DFT results

Ge1 O7 Sc2 Si1 in #8, nitrogen on the oxygen site (site 3 of 5), 14.3% N-doped / DFT-r2SCAN / net spin magnetic moment per cell: 1 Bohr magnetons